First-principles data

With PBEsol + non-self-consistent spin-orbit coupling on rescaled r²SCAN geometries, we obtain for a suspended 0.59 nm diameter [111]-oriented nanowire of PtAl [P2₁3] (16 atoms per repeat, as Al8Pt8) (remark: partly reconstructed from the ideal cut) a DOS at EF of 0.515 states/(eV atom).